First-principles data

Lu₂Si₂O₇ (lutetium disilicate) (C2/m, No. 12), substitutional Cd impurity at the Lu site (Cd_{Lu}), 1/6 substitution by MS0 → net μ_spin per cell 1 μB, largest on-site spin moment 0.191 μB
LiVO2 (I41/amd), neutral Li interstitial, 32-atom cell, from the pure elements by r2SCAN meta-GGA → E_form 1.1 eV
CaPbMoO₅ (Imm2, No. 44) by DFT-LDA (remark: doubtful: it includes the strain energy of another functional's geometry) → ΔH_mix relative to Pb₂MoO₅ (I4mm) and Ca₂MoO₅ (I4mm) -4.691 meV per atom
WHfTe₄ (Cm, No. 8) by DFT-LDA → computed VBM–CBM gap 0.0 eV